DFT results

Within r²SCAN, CoSi in P213 (B20 structure, shear on the (001) plane in the [100] direction, all other stress components relaxed to zero) is found to have a distance between the Co-Co neighbours that the load stretches most (at 0% shear strain) of 2.695 Å, a distance between the Co-Co neighbours that the load stretches most (at 1.4% shear strain) of 2.714 Å, a distance between the Co-Co neighbours that the load stretches most (at 3.5% shear strain) of 2.744 Å, a distance between the Co-Co neighbours that the load stretches most (at 7% shear strain) of 2.798 Å, a distance between the Co-Co neighbours that the load stretches most (at 10.5% shear strain) of 2.859 Å and a distance between the Co-Co neighbours that the load stretches most (at 14% shear strain) of 2.937 Å.